First-principles data

CrNbO₅ (P1̄) was studied in r²SCAN+U+rVV10, where its net spin moment equals 0.00 μB/atom.

Ni₃IrO₅ (Pmn2₁) was studied in r²SCAN+U, where its net spin moment equals 0.00 μB/atom.

Ta₃AgSi (P2₁/m) was studied in DFT-r2SCAN, where its net spin moment equals 0.00 μB/atom.

Within r²SCAN+rVV10, Sn₂TaO₆ (P3̄1c) is found to have a net spin moment of 0.00 μB/atom.

LaSnTaO6 (P312) was studied in r²SCAN+rVV10, where its net spin moment equals 0.00 μB/atom.

Within DFT-r2SCAN, Mg₃MoN₄ (P6₃mc) is found to have a net spin moment of 0.00 μB/atom.

Within HSEsol, CsKNaSb (P3̄m1) is found to have a net spin moment of 0.00 μB/atom.

Within r²SCAN+rVV10, Rb₂(NH₂)Cl (Cmcm) is found to have a net spin moment of 0.00 μB/atom.

Within r²SCAN+U, AgCuRhTiO₄ (P4/nmm) is found to have a net spin moment of 0.12 μB/atom.

Within r²SCAN+rVV10, FeScAlCrTe₆ (P2₁/m) is found to have a net spin moment of 0.30 μB/atom.

ZnNi3O4 (I4/mmm) was studied in r²SCAN+U, where its net spin moment equals 0.00 μB/atom.

Within DFT-PBEsol, ZrTiVMn₃ (P6₃mc) is found to have a net spin moment of 0.00 μB/atom.

Within DFT-r2SCAN, Co₂HfO₆ (P3̄1m) is found to have a net spin moment of 0.22 μB/atom.

Within DFT-r2SCAN, Ga₆AlAs₇ (I4̄m2) is found to have a net spin moment of 0.00 μB/atom.

IrAsS₃ (P2₁) was studied in r²SCAN+rVV10, where its net spin moment equals 0.00 μB/atom.

Within r²SCAN+rVV10, HfInBiSe (P3m1) is found to have a net spin moment of 0.00 μB/atom.

K3Cu5Te4 (P-3m1) was studied in HSE06+D3, where its net spin moment equals 0.00 μB/atom.

TiFe (Pm-3m) was studied in DFT-r2SCAN, where its net spin moment equals 0.00 μB/atom.

Cu₂Ni₂O₅ (P1̄) was studied in r²SCAN+U, where its net spin moment equals 0.22 μB/atom.

FrCsPtSb₂ (Cmcm) was studied in r²SCAN+rVV10, where its net spin moment equals 0.00 μB/atom.

Mo4Te3 (C2/m) was studied in r²SCAN+rVV10, where its net spin moment equals 0.00 μB/atom.

Within DFT-r2SCAN, ZrMnAu₂ (P4/mmm) is found to have a net spin moment of 0.89 μB/atom.

Within r²SCAN+rVV10, Ag₄PtSe₃ (C2/c) is found to have a net spin moment of 0.00 μB/atom.

MnCo₈Ir₃B₄ (Pm) was studied in DFT-r2SCAN, where its net spin moment equals 1.01 μB/atom.